According to PBE+D3(BJ), a (10-11) slab of Ag4Te3 (R-3m) (7.2 Å slab) has a density of states N(E) averaged over approximately E_F ± 0.2 eV of 0.456 states/eV per atom. According to PET-OMat-S (machine-learned potential), the (110) surface of CoPtNi (I4mm) (7.4 Å film) has a surface energy σ of 2.18 J/m². According to DFT-LDA, a (111) slab of CaF2-type CoSi2 (9.3 Å slab) has an electron work function of 5.37 eV. In experiments on CoSi2 (Fm-3m), the work function is 4.62 eV (polycrystal). According to DFT (PBE), RbKGeF6 (P3m1) has a mean electronic dielectric constant ε_∞ of 2.033, an isotropically averaged refractive index n(λ → ∞) of 1.426 and a birefringence Δn (n_e − n_o) of -0.018. At the DFT (PBEsol) level, a (10-10) slab of wurtzite HgS (P63mc) (10.8 Å slab) shows a calculated VBM–CBM gap of 0.41 eV. In experiments on bulk HgS (trigonal), the band gap is 2.0 eV (approximate value). According to DFT (PBEsol), a (001)-oriented slab of FeSi (~9 Å thick, outermost Fe replaced by Pd) (remark: doubtful) has an E_vac − E_CBM of 4.56 eV. At the DFT (PBE) level, CoIr (P4/nmm) shows a density of states N(E) averaged over approximately E_F ± 0.4 eV of 1.239 states/eV per atom, a DOS spin polarization near E_F of -33.73 % and a maximum local spin moment of 1.740 μB. At the PBE+D3(BJ) level, a two-dimensional (2D) nanosheet of In2SeS (Cm) (2 monolayers) shows a calculated VBM–CBM gap of 1.15 eV. According to r²SCAN+D3(BJ), a sheet of WMoS4 (Cm) (2 layers) has a cleavage energy E_cl of 0.47 J/m². According to HSE06@PBE, a sheet of HfZrS2Se2 (Cm) (2 layers) (remark: doubtful) has an IP of 6.13 eV. According to DFT (PBE), a neutral S self-interstitial in TlInP2S7 (C2) (33-atom supercell) has a calculated largest spacing between adjacent energy levels near the Fermi level of 1.846 eV and a calculated electronic gap between occupied and empty levels of 1.846 eV. At the DFT-LDA level, LiMg2Sn (Cm) shows a ΔH_f of -0.17 eV/atom. According to vdW-DF-C09, a (100)-oriented slab of TiIrO4 (film thickness ca. 10 Å, Miller indices {110} referred to the underlying tetragonal lattice) has a calculated VBM–CBM gap of 0.00 eV. At the DFT-LDA level, a (001) slab of alpha-cristobalite-like CO2 (4.2 Å slab) shows an E_vac − E_CBM of 4.19 eV. At the DFT (PBEsol) level, a (010) slab of LiSrSb (Pnma) (4.7 Å slab) shows a calculated VBM–CBM gap of 0.80 eV. At the DFT (PBEsol) level, a (110) slab of NiW (P4/mmm) (11.2 Å slab) shows a mean NN distance of 2.550 Å, a distance between the top and bottom atomic planes of the slab of 9.235 Å and a min. internuclear distance of 2.476 Å.